First-principles data

[r2SCAN] Nb5Mo5Si6 [P1]: lattice constant a = 5.012 Å, lattice constant b = 7.364 Å, lattice constant c = 7.383 Å
[r2SCAN+SOC] Pt5RhY2 [Pbam, orthorhombic], neutral v_Pt (site 2 of 3), periodic cell with 32 atoms: density of states within about 0.4 eV of the Fermi level = 0.737 states/eV per atom
[r2SCAN+rVV10] hexagonal lanthanum sesquioxide, Ti_La, 1 in every 18 substituted (remark: doubtful: the run may have ended in a false, metastable or unconverged electronic or spin state): largest spin moment on one atom = 0.550 μB
[HSE06] Co7Pd3 [P-6m2]: density of states within about 0.4 eV of the Fermi level = 0.428 states/eV per atom, spin polarisation near the Fermi level = -44.11 %, largest spin moment on one atom = 2.253 μB
[r2SCAN] TiSr3O5 [I4/mcm, tetragonal], Rb_Sr (10-fold site), 1 in every 12 substituted: substitution energy = 3.72 eV
[PBEsol] Sn2GaLa6 [P-62m, hexagonal], (10-10)-oriented surface, 7.1 Å thick film: work function = 2.88 eV
[r2SCAN] SnPt3Sr2 [R-3m, rhombohedral], Ba_Sr, 1 in every 8 substituted: substitution energy = 0.39 eV
[PBEsol] Al2AgCuS2Te2 [P1, triclinic] (remark: doubtful): static permittivity = 10.5
[vdW-DF2] Rh6ZrGe4 [P-6m2, hexagonal], neutral Zr_Ge (9-fold site), 33-atom host supercell, chemical potentials taken from the elemental phases (remark: doubtful: it includes the strain energy of another functional's geometry): defect formation energy = 0.85 eV
[r2SCAN+D3(BJ)-ATM] RhTe6Cl3 [R-3c, rhombohedral]: calculated widest gap near the Fermi level = 1.341 eV, calculated gap between filled and empty levels = 1.341 eV
[r2SCAN] LiNaTeF6 [P312, trigonal]: volume = 13.1 Å³/atom
[HISS] SnSc2MgO6, thin (10-10)-oriented layer, slab thickness of about 9 Å, indexed in the ordered cell, Sc atoms nearest the surface replaced with Al: ionization energy = 7.15 eV
[PBEsol] Co12Sc2P7 [P-6, hexagonal], neutral Co_Sc (12-fold site), periodic cell with 42 atoms (remark: doubtful): net spin moment of the cell = 5.689 μB, largest spin moment on one atom = 1.465 μB
[HSE06] Ga6YCa2 [P6/mmm, hexagonal] (remark: doubtful): density of states within about 0.2 eV of the Fermi level = 0.338 states/eV per atom
[PBEsol] TiMo3 [Fm-3m]: energy of formation = -0.13 eV/atom
[rev-vdW-DF2] SbAsSe4 [Cm, monoclinic]: energy of formation = -0.14 eV/atom